Relaxed structures from a DFT study of these cases:
- TiI4 adsorbed on a full inhibitor layer of butanethiol (bound by BuSH → C4H9S* + ½ H2; 5.6 per nm²) on bare TiN(100)
- the reaction TiI4 → TiI3* + I* at a full inhibitor layer of butanethiol (bound by BuSH → C4H9S* + ½ H2; 5.6 per nm²) on bare TiN(100)
- the reaction [C4H9S]* + TiI4 → I* + [C4H9S]TiI3 at a full inhibitor layer of butanethiol (bound by BuSH → C4H9S* + ½ H2; 5.6 per nm²) on bare TiN(100)
- TiI4 adsorbed on a full inhibitor layer of butanethiol (bound by BuSH → C4H9S* + ½ H2; 5.6 per nm²), less one molecule per cell, on bare TiN(100)
- the reaction TiI4 → TiI3* + I* at a full inhibitor layer of butanethiol (bound by BuSH → C4H9S* + ½ H2; 5.6 per nm²), less one molecule per cell, on bare TiN(100)
- the reaction [C4H9S]* + TiI4 → I* + [C4H9S]TiI3* at a full inhibitor layer of butanethiol (bound by BuSH → C4H9S* + ½ H2; 5.6 per nm²), less one molecule per cell, on bare TiN(100)

They can include metastable forms and reference structures, such as a clean host or a free molecule. Learned potentials proposed many of the starting structures, and made any amorphous part.

A slab (C36H81I4N80S9Ti81), relaxed in r2SCAN+rVV10 with the first 80 atoms held:
291
Lattice="13.3585 0 0 0 13.3585 0 0 0 32.5" pbc="T T F"
N 0 0 6
N 6.679 0 6
Ti 4.676 0.668 6
Ti 11.355 0.668 6
N 2.672 1.336 6
N 9.351 1.336 6
Ti 0.668 2.004 6
Ti 7.347 2.004 6
N 5.343 2.672 6
N 12.023 2.672 6
Ti 3.34 3.34 6
Ti 10.019 3.34 6
N 1.336 4.008 6
N 8.015 4.008 6
Ti 6.011 4.676 6
Ti 12.691 4.676 6
N 4.008 5.343 6
N 10.687 5.343 6
Ti 2.004 6.011 6
Ti 8.683 6.011 6
N 0 6.679 6
N 6.679 6.679 6
Ti 4.676 7.347 6
Ti 11.355 7.347 6
N 2.672 8.015 6
N 9.351 8.015 6
Ti 0.668 8.683 6
Ti 7.347 8.683 6
N 5.343 9.351 6
N 12.023 9.351 6
Ti 3.34 10.019 6
Ti 10.019 10.019 6
N 1.336 10.687 6
N 8.015 10.687 6
Ti 6.011 11.355 6
Ti 12.691 11.355 6
N 4.008 12.023 6
N 10.687 12.023 6
Ti 2.004 12.691 6
Ti 8.683 12.691 6
Ti 0 0 8.112
Ti 6.679 0 8.112
N 4.676 0.668 8.112
N 11.355 0.668 8.112
Ti 2.672 1.336 8.112
Ti 9.351 1.336 8.112
N 0.668 2.004 8.112
N 7.347 2.004 8.112
Ti 5.343 2.672 8.112
Ti 12.023 2.672 8.112
N 3.34 3.34 8.112
N 10.019 3.34 8.112
Ti 1.336 4.008 8.112
Ti 8.015 4.008 8.112
N 6.011 4.676 8.112
N 12.691 4.676 8.112
Ti 4.008 5.343 8.112
Ti 10.687 5.343 8.112
N 2.004 6.011 8.112
N 8.683 6.011 8.112
Ti 0 6.679 8.112
Ti 6.679 6.679 8.112
N 4.676 7.347 8.112
N 11.355 7.347 8.112
Ti 2.672 8.015 8.112
Ti 9.351 8.015 8.112
N 0.668 8.683 8.112
N 7.347 8.683 8.112
Ti 5.343 9.351 8.112
Ti 12.023 9.351 8.112
N 3.34 10.019 8.112
N 10.019 10.019 8.112
Ti 1.336 10.687 8.112
Ti 8.015 10.687 8.112
N 6.011 11.355 8.112
N 12.691 11.355 8.112
Ti 4.008 12.023 8.112
Ti 10.687 12.023 8.112
N 2.004 12.691 8.112
N 8.683 12.691 8.112
Ti 4.665 0.658 10.237
Ti 11.369 0.675 10.224
Ti 0.657 1.994 10.23
Ti 7.357 2.008 10.224
Ti 3.352 3.342 10.228
Ti 10.007 3.331 10.238
Ti 5.996 4.667 10.237
Ti 12.694 4.683 10.223
Ti 1.99 6.011 10.233
Ti 8.695 6.015 10.225
Ti 11.34 7.34 10.235
Ti 4.685 7.351 10.225
Ti 0.678 8.691 10.223
Ti 7.333 8.674 10.236
Ti 3.327 10.01 10.236
Ti 10.031 10.025 10.224
Ti 6.024 11.359 10.223
Ti 12.679 11.35 10.238
Ti 2.016 12.692 10.225
Ti 8.671 12.684 10.236
N 6.675 0.007 10.264
N 2.669 1.341 10.26
N 9.356 1.325 10.272
N 5.346 2.66 10.273
N 12.017 2.681 10.269
N 1.339 4.001 10.26
N 8.008 4.016 10.267
N 3.999 5.35 10.268
N 10.688 5.333 10.269
N 6.682 6.667 10.27
N 13.351 6.689 10.266
N 2.675 8.006 10.268
N 9.344 8.023 10.267
N 12.026 9.341 10.27
N 5.337 9.359 10.267
N 1.33 10.695 10.267
N 8.02 10.676 10.27
N 4.013 12.011 10.271
N 10.682 12.032 10.267
N 0.006 13.347 10.271
N 7.407 2.036 12.245
N 4.618 0.632 12.3
N 11.422 0.703 12.256
N 0.625 1.987 12.286
N 9.95 3.305 12.296
N 3.374 3.36 12.291
Ti 1.348 3.987 12.315
N 5.936 4.639 12.29
N 12.743 4.708 12.252
N 1.932 5.985 12.284
N 8.741 6.041 12.255
N 11.284 7.313 12.291
N 4.734 7.376 12.256
N 7.276 8.648 12.292
N 0.727 8.714 12.255
N 3.27 9.985 12.291
N 10.079 10.05 12.256
N 12.621 11.323 12.292
N 6.073 11.384 12.256
N 2.065 12.715 12.252
N 8.616 12.657 12.291
Ti 6.674 0.021 12.385
Ti 9.367 1.313 12.378
Ti 2.672 1.352 12.355
Ti 5.348 2.645 12.371
Ti 12.019 2.696 12.389
Ti 8.005 4.029 12.378
Ti 10.704 5.316 12.384
Ti 3.992 5.356 12.378
Ti 6.688 6.656 12.374
Ti 13.346 6.704 12.378
Ti 2.683 7.987 12.376
Ti 9.341 8.034 12.378
Ti 12.035 9.33 12.375
Ti 5.334 9.37 12.38
Ti 1.329 10.711 12.389
Ti 8.031 10.664 12.374
Ti 4.026 11.998 12.378
Ti 10.682 12.046 12.381
Ti 0.019 13.341 12.379
S 10.295 0.077 14.503
S 6.364 1.386 14.511
S 11.611 4.087 14.515
S 7.585 5.426 14.498
S 3.583 6.762 14.504
S 12.94 8.094 14.504
S 8.939 9.426 14.507
S 4.93 10.76 14.506
S 0.924 12.099 14.502
I 2.081 2.454 15.004
H 5.404 4.599 15.135
H 9.454 3.198 15.154
H 1.402 5.945 15.162
H 10.766 7.269 15.161
H 6.761 8.613 15.163
H 2.746 9.96 15.16
H 12.104 11.286 15.155
H 8.135 12.611 15.208
H 4.28 0.467 15.305
C 10.388 3.417 15.684
C 6.355 4.755 15.658
C 2.357 6.103 15.676
C 11.723 7.416 15.674
C 7.717 8.758 15.678
C 3.701 10.104 15.678
C 13.061 11.436 15.67
C 9.105 12.752 15.698
C 5.258 0.66 15.757
H 10.795 2.466 16.036
H 6.721 3.773 15.964
H 2.719 5.122 15.99
H 12.088 6.429 15.968
H 8.077 7.771 15.976
H 4.056 9.117 15.983
H 0.061 10.449 15.972
H 9.475 11.763 15.975
H 5.684 13.051 16.032
H 9.697 5.291 16.479
H 5.736 6.619 16.526
H 1.744 7.969 16.548
H 3.133 11.987 16.541
H 8.521 1.243 16.618
H 11.137 9.28 16.561
H 7.145 10.631 16.557
H 12.449 13.296 16.565
H 4.697 2.525 16.65
C 10.152 4.367 16.849
C 8.982 0.296 16.917
C 6.178 5.674 16.857
C 2.189 7.023 16.874
C 11.564 8.325 16.883
C 7.559 9.672 16.883
C 3.544 11.029 16.875
C 12.896 12.347 16.88
C 5.129 1.572 16.966
H 9.986 0.538 17.285
H 11.118 4.637 17.288
H 7.165 5.914 17.269
H 3.178 7.262 17.282
H 12.556 8.545 17.294
H 8.549 9.881 17.305
H 4.533 11.239 17.296
H 0.524 12.591 17.289
H 6.129 1.791 17.362
H 8.297 3.489 17.505
H 4.335 4.795 17.538
H 5.68 8.857 17.545
H 1.663 10.224 17.541
H 11.057 11.449 17.542
H 3.279 0.729 17.646
H 0.349 6.141 17.563
H 9.704 7.488 17.565
H 7.174 12.773 17.681
C 9.275 3.745 17.93
C 5.32 5.046 17.949
C 1.337 6.392 17.968
C 10.698 7.706 17.974
C 6.672 9.063 17.964
C 2.654 10.433 17.961
C 12.045 11.681 17.957
C 8.179 13.014 18.044
C 4.265 0.963 18.063
H 9.724 2.799 18.249
H 12.495 10.715 18.214
I 0.012 2.703 18.345
H 5.769 4.095 18.252
H 1.786 5.437 18.265
H 11.122 6.74 18.266
H 7.082 8.091 18.258
H 3.061 9.463 18.266
H 8.639 12.058 18.314
H 4.7 0.009 18.381
H 8.652 5.607 18.868
H 4.712 6.9 18.909
H 0.751 8.253 18.925
H 6.12 10.925 18.941
H 2.108 12.308 18.921
H 11.425 0.116 19.013
H 3.608 2.813 18.982
H 10.135 9.563 18.958
H 7.611 1.496 19.052
C 9.094 4.646 19.144
C 5.158 5.938 19.173
C 1.187 7.287 19.191
C 10.565 8.589 19.207
C 6.538 9.947 19.196
C 2.516 11.329 19.185
C 11.892 12.509 19.222
C 8.077 0.535 19.283
C 4.1 1.879 19.267
H 10.055 4.853 19.621
H 6.125 6.142 19.64
H 9.066 0.741 19.701
H 5.068 2.131 19.71
H 2.158 7.483 19.654
H 11.541 8.769 19.666
H 7.511 10.119 19.663
H 3.486 11.497 19.66
H 12.865 12.71 19.677
H 8.446 4.182 19.89
H 4.519 5.467 19.922
H 0.546 6.826 19.945
H 5.885 9.49 19.942
H 1.853 10.882 19.929
H 3.492 1.406 20.042
H 9.926 8.122 19.96
H 11.277 11.992 19.963
H 7.481 0.053 20.061
Ti 13.342 2.812 20.898
I 12.306 4.854 22.047
I 0.998 0.897 22.265

A slab (C36H81I4N80S9Ti81, net moment 1.1 μB), relaxed in r2SCAN+rVV10 with the first 80 atoms held:
291
Lattice="13.3585 0 0 0 13.3585 0 0 0 32.5" pbc="T T F"
N 0 0 6
N 6.679 0 6
Ti 4.676 0.668 6
Ti 11.355 0.668 6
N 2.672 1.336 6
N 9.351 1.336 6
Ti 0.668 2.004 6
Ti 7.347 2.004 6
N 5.343 2.672 6
N 12.023 2.672 6
Ti 3.34 3.34 6
Ti 10.019 3.34 6
N 1.336 4.008 6
N 8.015 4.008 6
Ti 6.011 4.676 6
Ti 12.691 4.676 6
N 4.008 5.343 6
N 10.687 5.343 6
Ti 2.004 6.011 6
Ti 8.683 6.011 6
N 0 6.679 6
N 6.679 6.679 6
Ti 4.676 7.347 6
Ti 11.355 7.347 6
N 2.672 8.015 6
N 9.351 8.015 6
Ti 0.668 8.683 6
Ti 7.347 8.683 6
N 5.343 9.351 6
N 12.023 9.351 6
Ti 3.34 10.019 6
Ti 10.019 10.019 6
N 1.336 10.687 6
N 8.015 10.687 6
Ti 6.011 11.355 6
Ti 12.691 11.355 6
N 4.008 12.023 6
N 10.687 12.023 6
Ti 2.004 12.691 6
Ti 8.683 12.691 6
Ti 0 0 8.112
Ti 6.679 0 8.112
N 4.676 0.668 8.112
N 11.355 0.668 8.112
Ti 2.672 1.336 8.112
Ti 9.351 1.336 8.112
N 0.668 2.004 8.112
N 7.347 2.004 8.112
Ti 5.343 2.672 8.112
Ti 12.023 2.672 8.112
N 3.34 3.34 8.112
N 10.019 3.34 8.112
Ti 1.336 4.008 8.112
Ti 8.015 4.008 8.112
N 6.011 4.676 8.112
N 12.691 4.676 8.112
Ti 4.008 5.343 8.112
Ti 10.687 5.343 8.112
N 2.004 6.011 8.112
N 8.683 6.011 8.112
Ti 0 6.679 8.112
Ti 6.679 6.679 8.112
N 4.676 7.347 8.112
N 11.355 7.347 8.112
Ti 2.672 8.015 8.112
Ti 9.351 8.015 8.112
N 0.668 8.683 8.112
N 7.347 8.683 8.112
Ti 5.343 9.351 8.112
Ti 12.023 9.351 8.112
N 3.34 10.019 8.112
N 10.019 10.019 8.112
Ti 1.336 10.687 8.112
Ti 8.015 10.687 8.112
N 6.011 11.355 8.112
N 12.691 11.355 8.112
Ti 4.008 12.023 8.112
Ti 10.687 12.023 8.112
N 2.004 12.691 8.112
N 8.683 12.691 8.112
Ti 4.664 0.659 10.236
Ti 11.369 0.675 10.226
Ti 0.657 1.995 10.23
Ti 7.356 2.009 10.224
Ti 3.35 3.343 10.228
Ti 10.008 3.332 10.238
Ti 5.996 4.667 10.236
Ti 12.695 4.684 10.224
Ti 1.989 6.01 10.235
Ti 8.696 6.015 10.225
Ti 4.685 7.349 10.224
Ti 11.341 7.341 10.236
Ti 0.678 8.691 10.222
Ti 7.334 8.674 10.235
Ti 3.327 10.009 10.235
Ti 10.032 10.026 10.223
Ti 6.025 11.359 10.22
Ti 12.68 11.351 10.238
Ti 2.014 12.692 10.223
Ti 8.671 12.685 10.235
N 6.674 0.008 10.264
N 2.668 1.341 10.26
N 9.356 1.326 10.271
N 5.345 2.661 10.272
N 12.017 2.681 10.269
N 1.338 4.002 10.259
N 8.008 4.015 10.267
N 3.999 5.35 10.269
N 10.689 5.334 10.27
N 6.682 6.667 10.27
N 13.351 6.689 10.268
N 2.676 8.005 10.268
N 9.345 8.024 10.267
N 12.026 9.343 10.27
N 5.337 9.358 10.265
N 1.33 10.694 10.267
N 8.02 10.676 10.268
N 4.013 12.011 10.27
N 10.683 12.033 10.268
N 0.006 13.348 10.272
N 6.073 11.386 12.248
N 2.064 12.712 12.248
N 4.615 0.631 12.297
N 11.422 0.702 12.26
Ti 2.668 1.356 12.348
N 0.624 1.985 12.281
N 7.404 2.035 12.253
N 9.95 3.306 12.296
N 3.372 3.359 12.298
Ti 1.347 3.989 12.323
N 5.936 4.64 12.29
N 12.743 4.711 12.251
N 1.932 5.986 12.287
N 8.741 6.042 12.256
N 11.286 7.315 12.295
N 4.735 7.376 12.256
N 7.278 8.648 12.291
N 0.729 8.713 12.253
N 3.272 9.984 12.292
N 10.08 10.052 12.253
N 12.625 11.326 12.299
N 8.614 12.657 12.289
Ti 6.67 0.024 12.378
Ti 9.365 1.315 12.378
Ti 5.344 2.647 12.372
Ti 12.018 2.695 12.387
Ti 8.005 4.027 12.378
Ti 10.704 5.318 12.387
Ti 3.991 5.355 12.379
Ti 6.689 6.655 12.373
Ti 13.345 6.711 12.381
Ti 2.686 7.987 12.377
Ti 9.343 8.036 12.376
Ti 12.035 9.336 12.378
Ti 5.338 9.369 12.376
Ti 1.329 10.705 12.389
Ti 8.031 10.666 12.372
Ti 4.023 11.996 12.373
Ti 10.681 12.049 12.382
Ti 0.024 13.335 12.381
S 10.264 0.089 14.503
S 6.317 1.411 14.516
S 11.613 4.1 14.512
S 7.59 5.418 14.502
S 3.586 6.757 14.508
S 12.94 8.139 14.51
S 8.942 9.439 14.5
S 4.963 10.75 14.496
S 0.974 12.09 14.511
I 1.998 2.505 15.007
H 4.207 0.494 15.249
H 9.462 3.212 15.172
H 5.409 4.602 15.154
H 1.407 5.931 15.152
H 10.757 7.334 15.152
H 6.765 8.634 15.167
H 2.809 9.919 15.212
H 8.096 12.609 15.17
H 12.177 11.29 15.255
C 5.171 0.69 15.728
C 10.404 3.426 15.692
C 6.365 4.751 15.669
C 2.357 6.093 15.673
C 11.712 7.472 15.673
C 7.727 8.769 15.674
C 3.784 10.054 15.692
C 9.049 12.781 15.682
C 13.123 11.535 15.752
H 10.814 2.473 16.035
H 6.728 3.766 15.972
H 2.721 5.112 15.984
H 12.066 6.481 15.966
H 8.082 7.777 15.961
H 4.155 9.061 15.958
H 9.428 11.806 15.996
H 5.588 13.081 16.019
H 0.151 10.611 16.192
H 12.542 0.163 16.275
H 8.396 1.277 16.547
H 9.744 5.305 16.498
H 5.765 6.619 16.539
H 4.559 2.546 16.619
H 1.74 7.952 16.557
H 11.141 9.34 16.579
H 7.149 10.629 16.575
H 3.19 11.884 16.634
C 12.925 12.635 16.788
C 8.878 0.352 16.876
C 4.995 1.596 16.939
C 10.186 4.373 16.862
C 6.209 5.673 16.867
C 2.172 6.998 16.879
C 11.545 8.37 16.89
C 7.587 9.675 16.887
C 3.677 10.946 16.918
H 0.541 12.923 17.203
H 9.866 0.629 17.257
H 11.16 4.628 17.296
H 7.203 5.912 17.263
H 3.153 7.224 17.312
H 12.53 8.562 17.33
H 8.585 9.901 17.281
H 4.687 11.203 17.26
H 5.975 1.82 17.374
H 3.153 0.65 17.531
H 8.316 3.539 17.525
H 0.315 6.105 17.506
H 9.657 7.54 17.49
H 11.114 11.713 17.518
H 4.368 4.826 17.605
H 5.746 8.821 17.597
H 7.074 12.812 17.638
H 1.901 10.047 17.732
C 9.305 3.761 17.945
C 1.29 6.352 17.942
C 10.638 7.735 17.938
C 11.986 12.237 17.929
C 4.105 0.939 17.988
C 5.369 5.067 17.986
C 6.745 9.046 17.989
C 8.076 13.069 18.003
C 2.917 10.288 18.062
H 9.73 2.799 18.246
H 1.73 5.394 18.242
H 11.043 6.756 18.213
H 4.578 0.016 18.337
H 5.82 4.115 18.29
H 7.183 8.081 18.267
H 3.39 9.331 18.309
H 8.545 12.119 18.28
H 11.605 13.149 18.399
H 13.068 10.464 18.59
I 13.214 2.637 18.658
H 3.162 2.667 18.898
H 8.746 5.627 18.913
H 4.797 6.939 18.927
H 0.676 8.199 18.912
H 7.502 1.556 19.003
H 10.115 9.584 18.953
H 6.191 10.893 18.988
C 12.657 11.39 19
H 2.384 12.121 19.089
C 7.966 0.594 19.238
C 3.829 1.833 19.192
C 9.162 4.65 19.172
C 5.257 5.984 19.196
C 1.107 7.229 19.173
C 10.476 8.579 19.192
C 6.628 9.921 19.229
C 2.86 11.161 19.305
H 0.117 11.946 19.461
H 4.728 2.293 19.607
H 10.134 4.82 19.643
H 6.244 6.201 19.613
H 8.953 0.805 19.657
H 2.065 7.416 19.665
H 11.428 8.69 19.714
H 7.609 10.104 19.674
H 3.862 11.365 19.692
H 11.958 11.118 19.792
H 8.507 4.195 19.919
H 0.451 6.753 19.904
H 9.765 8.124 19.886
H 7.371 0.113 20.018
H 3.422 1.192 20.005
H 4.65 5.535 19.983
H 6 9.45 19.989
H 2.286 10.688 20.104
Ti 1.675 2.235 20.477
I 2.332 4.444 21.694
I 1.441 0.203 22.062

A slab (C36H81I4N80S9Ti81), relaxed in r2SCAN+rVV10 with the first 80 atoms held:
291
Lattice="13.3585 0 0 0 13.3585 0 0 0 32.5" pbc="T T F"
N 0 0 6
N 6.679 0 6
Ti 4.676 0.668 6
Ti 11.355 0.668 6
N 2.672 1.336 6
N 9.351 1.336 6
Ti 0.668 2.004 6
Ti 7.347 2.004 6
N 5.343 2.672 6
N 12.023 2.672 6
Ti 3.34 3.34 6
Ti 10.019 3.34 6
N 1.336 4.008 6
N 8.015 4.008 6
Ti 6.011 4.676 6
Ti 12.691 4.676 6
N 4.008 5.343 6
N 10.687 5.343 6
Ti 2.004 6.011 6
Ti 8.683 6.011 6
N 0 6.679 6
N 6.679 6.679 6
Ti 4.676 7.347 6
Ti 11.355 7.347 6
N 2.672 8.015 6
N 9.351 8.015 6
Ti 0.668 8.683 6
Ti 7.347 8.683 6
N 5.343 9.351 6
N 12.023 9.351 6
Ti 3.34 10.019 6
Ti 10.019 10.019 6
N 1.336 10.687 6
N 8.015 10.687 6
Ti 6.011 11.355 6
Ti 12.691 11.355 6
N 4.008 12.023 6
N 10.687 12.023 6
Ti 2.004 12.691 6
Ti 8.683 12.691 6
Ti 0 0 8.112
Ti 6.679 0 8.112
N 4.676 0.668 8.112
N 11.355 0.668 8.112
Ti 2.672 1.336 8.112
Ti 9.351 1.336 8.112
N 0.668 2.004 8.112
N 7.347 2.004 8.112
Ti 5.343 2.672 8.112
Ti 12.023 2.672 8.112
N 3.34 3.34 8.112
N 10.019 3.34 8.112
Ti 1.336 4.008 8.112
Ti 8.015 4.008 8.112
N 6.011 4.676 8.112
N 12.691 4.676 8.112
Ti 4.008 5.343 8.112
Ti 10.687 5.343 8.112
N 2.004 6.011 8.112
N 8.683 6.011 8.112
Ti 0 6.679 8.112
Ti 6.679 6.679 8.112
N 4.676 7.347 8.112
N 11.355 7.347 8.112
Ti 2.672 8.015 8.112
Ti 9.351 8.015 8.112
N 0.668 8.683 8.112
N 7.347 8.683 8.112
Ti 5.343 9.351 8.112
Ti 12.023 9.351 8.112
N 3.34 10.019 8.112
N 10.019 10.019 8.112
Ti 1.336 10.687 8.112
Ti 8.015 10.687 8.112
N 6.011 11.355 8.112
N 12.691 11.355 8.112
Ti 4.008 12.023 8.112
Ti 10.687 12.023 8.112
N 2.004 12.691 8.112
N 8.683 12.691 8.112
Ti 4.687 0.656 10.214
Ti 11.372 0.673 10.228
N 2.671 1.336 10.238
Ti 0.645 2.009 10.231
Ti 7.367 2.018 10.227
Ti 3.345 3.348 10.235
N 1.337 4.005 10.241
Ti 6.008 4.664 10.241
Ti 12.69 4.658 10.239
Ti 1.991 6.014 10.227
Ti 8.696 6.017 10.226
Ti 4.671 7.35 10.225
Ti 11.342 7.365 10.226
Ti 0.666 8.699 10.228
Ti 7.327 8.672 10.239
Ti 3.314 10.006 10.235
Ti 10.04 10.026 10.225
Ti 6.016 11.355 10.215
Ti 12.677 11.351 10.226
Ti 2.006 12.674 10.201
Ti 8.668 12.691 10.234
N 6.68 0.009 10.261
N 9.363 1.331 10.28
N 5.348 2.664 10.271
N 12.019 2.672 10.263
Ti 10.032 3.337 10.274
N 8.024 4.017 10.277
N 4.003 5.347 10.266
N 10.694 5.346 10.264
N 6.677 6.666 10.269
N 13.349 6.683 10.26
N 2.663 8.01 10.261
N 9.34 8.029 10.268
N 5.328 9.355 10.274
N 12.025 9.353 10.253
N 1.323 10.691 10.281
N 8.016 10.676 10.263
N 4.009 12.009 10.255
N 10.679 12.033 10.261
N 0.005 13.354 10.267
Ti 2.676 1.336 12.226
N 8.741 6.059 12.246
N 6.064 11.384 12.24
N 2.067 12.707 12.207
N 4.617 0.627 12.273
N 11.414 0.676 12.27
N 0.679 1.986 12.348
N 7.418 2.038 12.255
Ti 1.336 4.002 12.311
N 5.945 4.636 12.294
N 12.707 4.669 12.324
Ti 3.978 5.361 12.316
Ti 10.723 5.355 12.338
N 1.959 5.996 12.279
Ti 13.346 6.676 12.283
N 4.707 7.35 12.268
N 11.331 7.372 12.293
N 7.247 8.636 12.265
N 0.695 8.682 12.294
N 3.256 9.991 12.285
N 10.073 10.052 12.272
N 12.639 11.36 12.274
N 8.601 12.659 12.277
Ti 0.02 0 12.389
Ti 6.662 0.032 12.373
Ti 9.374 1.301 12.369
Ti 5.352 2.658 12.371
Ti 12.03 2.674 12.381
N 3.361 3.326 12.352
N 10.018 3.342 12.422
Ti 8.035 4.029 12.394
Ti 6.687 6.644 12.374
Ti 2.655 8.007 12.423
Ti 9.334 8.049 12.37
Ti 5.308 9.362 12.379
Ti 1.306 10.733 12.413
Ti 8.003 10.679 12.357
Ti 4.022 12.006 12.364
Ti 10.681 12.028 12.377
Ti 12.038 9.348 12.466
S 6.282 1.469 14.505
S 7.658 5.43 14.5
S 8.745 9.424 14.458
S 4.883 10.927 14.482
S 1.015 12.432 14.513
S 10.211 13.207 14.529
S 3.508 7.247 14.619
S 12.823 9.033 14.698
H 6.527 8.593 15.016
S 11.961 2.522 15.069
I 1.869 3.808 15.143
H 8.011 12.374 15.113
I 11.618 5.899 15.213
H 2.689 10.212 15.194
H 4.113 0.756 15.343
H 9.921 3.775 15.34
H 5.528 4.66 15.37
H 12.249 11.791 15.368
H 9.639 2.031 15.456
C 7.462 8.761 15.564
C 8.959 12.508 15.649
C 3.653 10.366 15.692
C 5.122 0.839 15.763
C 10.299 2.841 15.76
C 6.546 4.744 15.766
H 10.747 8.586 15.761
C 13.227 11.928 15.824
H 1.565 6.574 15.933
H 7.825 7.785 15.886
H 9.314 11.514 15.924
H 6.902 3.733 15.971
C 11.584 9.225 16.024
H 4.004 9.388 16.025
H 11.211 10.25 16.019
H 5.454 13.184 15.995
C 2.453 7.182 16.119
H 0.23 10.952 16.146
H 2.108 8.196 16.333
H 6.78 10.613 16.409
H 8.272 0.942 16.609
H 3.048 12.245 16.56
H 12.709 0.462 16.691
Ti 13.009 3.936 16.667
H 4.626 2.658 16.811
H 3.792 5.696 16.818
H 6.03 6.527 16.827
C 7.25 9.688 16.753
C 8.778 0.014 16.889
C 3.515 11.308 16.877
C 5.139 1.712 17.013
C 6.588 5.61 17.018
C 13.131 12.865 17.009
H 7.623 5.919 17.21
C 3.335 6.603 17.222
H 8.226 9.963 17.159
H 9.764 0.282 17.277
H 6.177 1.969 17.252
C 10.416 2.919 17.269
H 12.508 7.808 17.322
H 4.512 11.56 17.254
H 4.16 7.301 17.398
H 9.373 8.251 17.369
C 12.141 8.833 17.377
H 0.771 13.074 17.396
H 5.429 8.81 17.474
H 8.323 2.745 17.64
H 11.165 3.671 17.598
H 8.91 4.394 17.579
H 13.01 9.45 17.621
H 1.717 10.392 17.62
H 6.991 12.435 17.629
H 10.758 1.965 17.675
H 11.295 11.969 17.656
C 6.425 9.047 17.86
H 3.481 0.749 17.982
C 9.145 3.395 17.956
C 2.714 10.652 17.994
C 7.994 12.677 17.993
H 5.012 4.603 18.091
H 6.883 8.094 18.13
C 12.266 12.231 18.096
C 4.511 1.028 18.221
H 3.194 9.702 18.245
H 8.474 11.722 18.222
C 6.05 4.902 18.255
H 10.14 7.002 18.335
C 9.872 8.058 18.318
H 5.045 0.092 18.42
I 0.983 2.446 18.416
H 6.602 3.97 18.398
H 1.85 5.562 18.361
H 12.722 11.285 18.398
C 2.671 6.256 18.546
C 11.1 8.946 18.496
H 10.777 9.989 18.583
I 12.492 5.526 18.837
H 1.449 8.041 18.8
H 5.83 10.866 18.906
H 11.588 0.68 19.114
H 7.453 1.12 19.082
H 3.394 5.696 19.149
H 9.147 8.236 19.116
C 6.293 9.899 19.115
H 2.085 12.449 19.05
C 7.899 0.141 19.267
H 3.978 2.825 19.313
C 2.586 11.499 19.253
C 12.045 13.073 19.344
H 5.557 6.66 19.434
C 2.171 7.44 19.358
H 11.589 8.698 19.444
C 4.526 1.894 19.473
C 9.256 3.416 19.474
C 6.154 5.749 19.515
H 3 8.091 19.649
H 7.271 10.093 19.564
H 8.89 0.303 19.697
H 7.191 6.048 19.7
H 3.568 11.729 19.673
H 5.546 2.153 19.766
H 9.95 4.19 19.803
H 9.62 2.461 19.857
H 8.287 3.612 19.938
H 5.679 9.395 19.865
H 12.986 13.282 19.855
H 2.01 10.975 20.018
H 11.392 12.55 20.047
H 7.287 12.995 20.019
H 4.057 1.377 20.313
H 1.678 7.101 20.271
H 5.803 5.199 20.391
